First-principles data

Ga$_{4}$NPAs$_{2}$ (P$\bar{4}$m2, tetragonal) by MACE-MPA-0 (machine-learned potential) -> volume 20 Å³/atom